Simulation summary

We ran GGA-PBEsol on La₂Ru₄SiGe₃N₂ (Amm2) (remark: doubtful: the cell and its end members may not have kept one structure) and found that its formation energy referenced to the I4/mmm phases of LaRu₂Si₂N and LaRu₂Ge₂N is 1.056 meV/atom.
When La2Ru4Si3GeN2 (Amm2) is calculated with GGA-PBEsol (remark: doubtful: the cell and its end members may not have kept one structure), the formation energy referenced to the I4/mmm phases of LaRu₂Si₂N and LaRu₂Ge₂N is 1.972 meV/atom.
When LaRu₂SiGeN (I4mm) is calculated with PET-OMat-S (machine-learned potential) (remark: doubtful: the cell and its end members may not have kept one structure), the formation energy referenced to the I4/mmm phases of LaRu₂Si₂N and LaRu₂Ge₂N is 1.831 meV/atom.